nickel containing dissolved niobium at 900 kelvin by r²SCAN => Gibbs free energy of grain boundary segregation -0.601 eV, strongest segregation energy -0.719 eV, solute-induced volume change ΔV per solute atom 6.88 Å3